Calculated properties

A Cu dopant on a Zn site (CuZn) (5-fold site) in Pt4 Sc1 Sr2 Zn3 (C222) (substituted fraction x = 1/9) was studied in r2SCAN, where its DOS near E_F (about ±0.4 eV) equals 0.415 states/eV per atom.